rhombohedral SnFe4Si3 [R3, No. 146], uniaxial strain ε = -0.5% along [0001] by SevenNet-0 (machine-learned potential) → E_strain 0.131 meV per atom, uniaxial stress (+ tensile, − compressive) -0.683 GPa
orthorhombic MoW3O12 [Pmm2, No. 25], +1.5% (100) biaxial strain by PBEsol → E_strain 4.149 meV per atom, ⟨σ∥⟩ (tension positive) 3.346 GPa
KTaO3 [Pm-3m], -0.8% biaxial strain in the (001) plane by PBEsol → E_strain 2.853 meV per atom, ⟨σ∥⟩ (tension positive) -4.245 GPa
monoclinic Si2CGe [Pm, No. 6], uniaxial strain ε = +0.8% along [001] by PET-OMat-S (machine-learned potential) → E_strain 0.469 meV per atom, uniaxial stress (+ tensile, − compressive) 1.224 GPa
rhombohedral Ge3Si [R3m, No. 160], -2.4% (11-20) biaxial strain by Tersoff (force field) → E_strain 15.26 meV per atom, ⟨σ∥⟩ (tension positive) -4.823 GPa
hexagonal Pt2Co3Re3 [P-6m2, No. 187], under +0.75% shear between [11-20] and [0001] by MACE-MPA-0 (machine-learned potential) → E_strain 0.228 meV per atom, shearing stress (τ) 0.727 GPa
monoclinic PtSnS4 [P2/m, No. 10], -0.75% (001) biaxial strain by MACE-MPA-0+D3(BJ) (machine-learned potential) → E_strain 0.709 meV per atom, ⟨σ∥⟩ (tension positive) -0.747 GPa
orthorhombic GeSiO4 [Cmmm, No. 65], uniaxial strain ε = +1% along [100] by rigid-ion Morse (force field) → E_strain 0.924 meV per atom, uniaxial stress (+ tensile, − compressive) 3.291 GPa
monoclinic W2GaCuO8 [P2, No. 3], -4.5% (001) biaxial strain by PBE → E_strain 39.38 meV per atom, ⟨σ∥⟩ (tension positive) -13.35 GPa
Fe5Co2MnNi2 [P4/mmm], -3% uniaxial strain along [100] by MEAM (force field) → E_strain 1.942 meV per atom, uniaxial stress (+ tensile, − compressive) -1.838 GPa
tetragonal Ga2CoFe [P4/mmm, No. 123], uniaxial strain ε = -3.6% along [110] by MACE-MPA-0 (machine-learned potential) → E_strain 7.175 meV per atom, uniaxial stress (+ tensile, − compressive) -4.568 GPa
monoclinic Zn5AuAgMg5 [Pm, No. 6], -1.5% (010) biaxial strain, out-of-plane dimension fixed by PBEsol → E_strain 3.748 meV per atom, ⟨σ∥⟩ (tension positive) -2.121 GPa
monoclinic CaCH2O3Cl [C2/m, No. 12], -2% (001) biaxial strain by PBE → E_strain 4.378 meV per atom, ⟨σ∥⟩ (tension positive) -2.650 GPa
trigonal ZnMgO2 [P3m1, No. 156], -1.5% (0001) biaxial strain by rigid-ion Morse (force field) → E_strain 2.742 meV per atom, ⟨σ∥⟩ (tension positive) -2.581 GPa
YIn2N3 [C2/c], -4.5% biaxial strain in the (001) plane by PET-MAD-S 1.6 (machine-learned potential) → E_strain 65.45 meV per atom, ⟨σ∥⟩ (tension positive) -19.05 GPa
rhombohedral SnGe [R-3m, No. 166], uniaxial strain ε = +2.25% along [11-20] by PET-MAD-S 1.6 (machine-learned potential) → E_strain 3.231 meV per atom, uniaxial stress (+ tensile, − compressive) 1.615 GPa
wurtzite magnesium telluride, uniaxial strain ε = +0.8% along [0001] by PBE → E_strain 0.286 meV per atom, uniaxial stress (+ tensile, − compressive) 0.343 GPa
monoclinic W6Nb [C2/m, No. 12], +3% (001) biaxial strain by PET-OMAD-S (machine-learned potential) → E_strain 37.42 meV per atom, ⟨σ∥⟩ (tension positive) 12.37 GPa
La2Ru6InSi3 [Pmm2], +3% uniaxial strain along [001], other dimensions held by PBEsol (remark: doubtful) → E_strain 7.532 meV per atom
hexagonal NbTa2N3 [P-6, No. 174], -2.25% (10-10) biaxial strain by PBE → E_strain 22.91 meV per atom, ⟨σ∥⟩ (tension positive) -14.33 GPa
rhombohedral AlGaLi2Ge2 [R3m, No. 160], under +5.4% shear between [11-20] and [0001] by SevenNet-l3i5+D3(BJ) (machine-learned potential) → E_strain 4.409 meV per atom, shearing stress (τ) 1.484 GPa
AlTa3C2 MAX phase, uniaxial strain ε = +2% along [1-100] by PET-MAD-S 1.6 (machine-learned potential) → E_strain 3.038 meV per atom, uniaxial stress (+ tensile, − compressive) 3.878 GPa
monoclinic Ta2ScLaO8 [Cm, No. 8], uniaxial strain ε = +2% along [100] by MACE-MPA-0 (machine-learned potential) → E_strain 1.754 meV per atom, uniaxial stress (+ tensile, − compressive) 2.021 GPa
trigonal Mo5HfCN5 [P3m1, No. 156], -4.5% (11-20) biaxial strain, out-of-plane dimension fixed by PET-OMAD-S (machine-learned potential) → E_strain 116.3 meV per atom, ⟨σ∥⟩ (tension positive) -45.66 GPa